Simulation summary

r2SCAN predicts that Ag2Cl6S (C2/m, #12) has a mean Ag-site bond distance (CN = 12) of 3.369 Å.

r2SCAN predicts that AgNi4Sb (C2/m, #12) has a mean Ag-site bond distance (CN = 12) of 2.658 Å.

r2SCAN predicts that AgAl5 (C2/m, #12) has a mean Ag-site bond distance (CN = 12) of 2.844 Å.

r2SCAN gives AgPt5 (C2/m, #12) a mean Ag-site bond distance (CN = 12) of 2.813 Å.